Simulation summary

[MACE-MPA-0 (machine-learned potential)] PbLaZnNbO₆ (space group R3): lowest optical-branch frequency at the BZ center (negative for an imaginary mode) = 80.84 cm-1
[r²SCAN+D3(BJ)] In₃Se₂S (space group P3m1): B_0 = 28 GPa
[HISS] 1T-Gd2CCl2 (space group P-3m1): magnetization M = 2.80 μB/atom
[hybrid DFT (HSE06)] BaGa2GeO6 (space group R-3): heat of formation = -2.17 eV per atom